Within B3LYP-D4/C-PCM with 12 explicit outer waters, the neutral complex [Ba(C$_{2}$H$_{4}$NO$_{2}$)(OH)(H$_{2}$O)$_{6}$] in water (dodecahedral, singlet, ligand bound by 1 carboxyl O; ligand, in any protonation state: glycinate) is found to have an average bond distance between Ba and the carboxyl O of the ligand of 2.770 Å, a Ba–O(H) bond length (avg.) of 2.731 Å, a ⟨r(Ba–OH2)⟩ of 2.914 Å, a number of H-bonds donated to outer-shell waters of 9 and a n$_{HB}$ accepted from outer-shell waters of 9.

Within B3LYP-D4/C-PCM with 12 explicit outer waters, aqueous [Ba(C2H3O2)(H2O)8]⁺ (tricapped trigonal prismatic, singlet, ligand bound by 1 carboxyl O; ligand, in any protonation state: acetate) is found to have an average bond distance between Ba and the carboxyl O of the ligand of 2.796 Å, a ⟨r(Ba–OH2)⟩ of 2.912 Å, a number of H-bonds donated to outer-shell waters of 14 and a n$_{HB}$ accepted from outer-shell waters of 8.